beta-Ga₂O₃, defect pair of aluminum on the gallium site and an oxygen-site vacancy, on the O site with 3 Ga neighbours at a mean 1.91 Å and the Ga site with 6 O neighbours at a mean 2.00 Å, net spin 1 μB at charge +1 and 0 μB at charge 0, in a metastable form at charge 0 | DFT-HSE06 (remark: one charge is never the lowest (negative U); the pair isn't bound at some charges) | configuration coordinate displacement ΔQ for the +1/0 transition 5.57 amu^½ Å | largest single-atom relaxation between charge states +1 and 0 0.57 Å
c-Si, defect pair of germanium at a substitutional site and platinum at a substitutional site, net spin 0 μB at charge 0 and 1 μB at charge -1 | HISS (remark: the spin is unsure; the pair isn't bound at some charges) | configuration coordinate displacement ΔQ for the 0/-1 transition 3.12 amu^½ Å | largest single-atom relaxation between charge states 0 and -1 0.19 Å
alpha-Al₂O₃, arsenic on the aluminum site, net spin 0 μB at charge 0 and 1 μB at charge -1 | HISS | configuration coordinate displacement ΔQ for the 0/-1 transition 5.13 amu^½ Å | largest single-atom relaxation between charge states 0 and -1 0.55 Å
C (space group Fd3̄m), defect pair of a carbon vacancy and a carbon vacancy, net spin 1 μB at charge +1 and 2 μB at charge 0 | DD-r2SCAN (remark: the spin is unsure) | configuration coordinate displacement ΔQ for the +1/0 transition 0.37 amu^½ Å | largest single-atom relaxation between charge states +1 and 0 0.04 Å
4H-SiC, defect pair of boron on the carbon site and magnesium on the silicon site, on the hexagonal site of Si and the quasi-cubic site of C, net spin 1 μB at charge 0 and 0 μB at charge -1 | HISS (remark: one charge is never the lowest (negative U)) | configuration coordinate displacement ΔQ for the 0/-1 transition 0.89 amu^½ Å | largest single-atom relaxation between charge states 0 and -1 0.09 Å
β-Si₃N₄, defect pair of a silicon-site vacancy and hydrogen at an interstitial site, net spin 0 μB at charge -1 and 1 μB at charge -2, in a metastable form at charge -2 | HISS (remark: one charge is never the lowest (negative U)) | configuration coordinate displacement ΔQ for the -1/-2 transition 4.13 amu^½ Å | largest single-atom relaxation between charge states -1 and -2 0.92 Å
N replacing O near the interface of an amorphous Al₂O₃ layer on amorphous InGa₃Zn₂O₈, 5.2 Å into the amorphous Al2O3 from interface 1, at a site bonded to 4 Al | DFT-HSE06 (remark: one site in one model; includes a wider rearrangement of the stack; not converged with the cell's size; this method missed its lab check; includes rebonding) | configuration coordinate displacement ΔQ for the +5/+3 transition 19.6 amu^½ Å
wurtzite GaN (space group P6₃mc), defect pair of phosphorus on the nitrogen site and a nitrogen-site vacancy, net spin 0 μB at charge +3 and 1 μB at charge +2 | HISS (remark: one charge is never the lowest (negative U)) | configuration coordinate displacement ΔQ for the +3/+2 transition 3.98 amu^½ Å | largest single-atom relaxation between charge states +3 and +2 0.27 Å
MgO (space group Fm-3m), C on O's site, net spin 2 μB at charge +2 and 3 μB at charge +1 | DD-r2SCAN (remark: one charge is never the lowest (negative U)) | configuration coordinate displacement ΔQ for the +2/+1 transition 5.46 amu^½ Å | largest single-atom relaxation between charge states +2 and +1 0.98 Å
ordered Hf₀.₅Zr₀.₅O₂ (space group Pc), defect pair of gallium on the hafnium site and an oxygen-site vacancy, on the O site with 2 Hf + 1 Zr neighbours at a mean 2.11 Å, net spin 0 μB at charge -1 and 1 μB at charge -2 | DFT-r2SCAN | configuration coordinate displacement ΔQ for the -1/-2 transition 3.61 amu^½ Å | largest single-atom relaxation between charge states -1 and -2 0.34 Å
In-vacancy defect near the interface of pseudomorphically strained In₀.₅Ga₀.₅As on InP(001), 8.1 Å into the In0.5Ga0.5As from interface 1, at a site bonded to 4 As | DFT-HSE06 (remark: one site in one model; the defect moves or rebonds away from this site; not converged with the cell's size; this method missed its lab check; includes rebonding) | configuration coordinate displacement ΔQ for the +1/-2 transition 22.7 amu^½ Å
2H-AlN, arsenic on the aluminum site, net spin 1 μB at charge +1 and 0 μB at charge 0 | DFT-HSE06 (remark: one charge is never the lowest (negative U)) | configuration coordinate displacement ΔQ for the +1/0 transition 4.34 amu^½ Å | largest single-atom relaxation between charge states +1 and 0 0.84 Å
As on Al's site near the interface of Al2O3 on cation-terminated In0.5Ga0.5As(001), 2.1 Å into the amorphous Al2O3 from interface 1, the upper cation-terminated (001) face of In0.5Ga0.5As against Al2O3, at a site bonded to 6 O | DFT-HSE06 (remark: one site in one model; one charge is only metastable; this method missed its lab check; includes rebonding) | configuration coordinate displacement ΔQ for the +2/+1 transition 4.8 amu^½ Å
O interstitial at SiO₂/polar Al₀.₂₅Ga₀.₇₅N interfaces, 0.3 Å into the amorphous SiO2 from interface 2, the N face, (000-1), of Al0.25Ga0.75N against SiO2, bonded to 1 Ga + 1 O + 1 Si at charge +2, bonded to 1 Ga + 1 Si at charge -2 | DFT-HSE06 (remark: one site in one model; a metastable level; the defect moves or rebonds away from this site; its depth differs with its charge; this method missed its lab check; includes rebonding) | configuration coordinate displacement ΔQ for the 0/-1 transition 17.2 amu^½ Å
rutile GeO₂ (space group P4₂/mnm), yttrium on the germanium site, net spin 1 μB at charge 0 and 0 μB at charge -1 | DFT-HSE06 | configuration coordinate displacement ΔQ for the 0/-1 transition 3.12 amu^½ Å | largest single-atom relaxation between charge states 0 and -1 0.25 Å
α-quartz SiO₂ (space group P3₂21), defect pair of arsenic on the silicon site and carbon on the oxygen site, net spin 1 μB at charge 0 and 0 μB at charge -1 | DD-r2SCAN (remark: it has rearranged away from the named sites) | configuration coordinate displacement ΔQ for the 0/-1 transition 2.55 amu^½ Å | largest single-atom relaxation between charge states 0 and -1 0.17 Å